DFT results

| Formula | Case | Theory | Remark | Theoretical mean energy of the majority-spin W d level in the gap (above the valence band edge) [eV] | Theoretical bottom of the majority-spin W d level in the gap (above the valence band edge) [eV] | Theoretical top of the majority-spin W d level in the gap (above the valence band edge) [eV] | Filling of the majority-spin W d level in the gap [%] | Share on W of the majority-spin W d level in the gap [%] |
|---|---|---|---|---|---|---|---|---|
| SnO2 (P42/mnm) doped on the Sn site at an atomic ratio W/(W+Sn) of 6.25% (1.7×10²¹ cm⁻³) | neutral dopants in a periodic supercell, undoped r2SCAN lattice parameters, without SOC | r²SCAN | not checked against measurements; dopant states pin the Fermi level, so the carrier count is an estimate | 1.81 | 1.67 | 1.88 | 100 | 72 |